{"compound": "rutile tin(IV) oxide", "space_group": "P42/mnm, tetragonal", "system": "complex formed by a nitrogen substitutional on oxygen and a nitrogen substitutional on oxygen, charge -1, spin 1/2, about Cs symmetry, nucleus: Sn with 1 N at 2.01 Å and 5 O at 2.09 to 2.10 Å, 3.57 Å from the atom with the most spin", "method": "HSE06", "remark": "the isotropic part lacks core polarization", "isotropic ¹¹⁹Sn hyperfine coupling constant A_iso [MHz]": 22.8, "axial component b of the tin-119 hyperfine tensor (A∥ = A_iso + 2b) [MHz]": 0.64}